Simulation summary

1. UPS [P4/nmm, No. 129], neutral oxygen interstitial, 24-atom cell: TM DOS near E_F (about ±0.4 eV) 1.129 states/eV per atom, spin polarization near E_F 67.64 %, net magnetic moment of the simulation cell (spin only) 17.56 μ_B, largest single-site spin moment (m_max) 2.223 μ_B
2. hexagonal Sb2Te, iodine incorporated on the tellurium sublattice (6-fold site), 1 in 12: r2SCAN+rVV10 DOS near E_F (about ±0.4 eV) 0.313 states/eV per atom
3. YV2Pd9 [P4/mmm, No. 123], gold incorporated on the palladium sublattice (site 2 of 4), 1 in 18: r2SCAN+D3(BJ)-ATM DOS near E_F (about ±0.4 eV) 0.633 states/eV per atom, spin polarization near E_F 52.28 %, net magnetic moment of the simulation cell (spin only) 5.748 μ_B, largest single-site spin moment (m_max) 1.672 μ_B
4. MnFeCoNi [I-4m2, No. 119], neutral carbon interstitial, 32-atom cell: DFT (PBEsol) DOS near E_F (about ±0.4 eV) 1.286 states/eV per atom, spin polarization near E_F 22.85 %, net magnetic moment of the simulation cell (spin only) 29.75 μ_B, largest single-site spin moment (m_max) 1.877 μ_B